Simulation summary

the reaction Ti(N(CH3)2)2(C2H5)Cl* → Ti(N(CH3)2)2Cl* + C2H5* on Al-terminated γ-TiAl(110) was studied in r2SCAN+rVV10//rev-vdW-DF2 (remark: this method puts whole depositions too far uphill; the slab's lower magnetic state isn't used), where its energy of reaction with all species adsorbed separately equals 0.04 eV.